Cd<sub>3</sub>HgS<sub>4</sub> [Cmmm, no. 65] | PET-OMat-S (machine-learned potential) | E<sub>f</sub>: -0.37 eV/atom
Li<sub>6</sub>NCl<sub>3</sub> [P-3m1, no. 164] | TPSS | E<sub>f</sub>: -1.29 eV/atom
TaVMoCu [F-43m, no. 216] | SCAN | E<sub>f</sub>: 0.06 eV/atom
Y2TiNbGe2 [P-4m2] | WC (remark: doubtful: it includes the strain energy of another functional's geometry) | E<sub>f</sub>: -0.73 eV/atom
Cs3KLi4O4 [P1] | DFT (PBEsol) | E<sub>f</sub>: -1.35 eV/atom
Mg<sub>2</sub>ZnN<sub>2</sub> [C2/m, no. 12] | r2SCAN meta-GGA | E<sub>f</sub>: -0.60 eV/atom
Ag<sub>2</sub>POF<sub>5</sub> [Imm2, no. 44] | r2SCAN+D3(BJ) (remark: doubtful: it includes the strain energy of another functional's geometry) | E<sub>f</sub>: -1.90 eV/atom
MgGaAlSe<sub>2</sub>Te<sub>2</sub> [P1, no. 1] | MS2 (remark: doubtful: it includes the strain energy of another functional's geometry) | E<sub>f</sub>: -0.75 eV/atom
Ti<sub>2</sub>HfN<sub>3</sub> [Immm, no. 71] | optB88-vdW | E<sub>f</sub>: -2.06 eV/atom
K<sub>2</sub>NaLiZn<sub>2</sub>Te<sub>4</sub> [C222, no. 21] | PET-OMat-S (machine-learned potential) | E<sub>f</sub>: -0.80 eV/atom
Sr2SeTe [P4/mmm] | PET-OMat-S (machine-learned potential) | E<sub>f</sub>: -1.87 eV/atom
WNi<sub>3</sub>Ga<sub>2</sub> [P4/mmm, no. 123] | SevenNet-0 (machine-learned potential) (remark: doubtful: it relaxed to a cell whose proportions differ from the given one's by over 8%) | E<sub>f</sub>: -0.24 eV/atom